Computed values

## SrCdTi2N4 (P4mm)
MACE-MPA-0+D3(BJ) (machine-learned potential) results
lowest q = 0 optical phonon frequency ν_opt (minus sign if imaginary): -108.0 cm-1

## TiZrSi (I4/mmm)
TM results
cell volume per atom: 17.3 Å^3/atom

## BiAgS2 (R3m)
evGW@r²SCAN results
calculated band-gap energy: 2.44 eV
observed: BiAgS2 (phase not stated): optical gap 0.9 eV (reflectivity)

## RbOsF6 (R-3m)
PET-OMat-S (machine-learned potential) results
lowest q = 0 optical phonon frequency ν_opt (minus sign if imaginary): -57.13 cm-1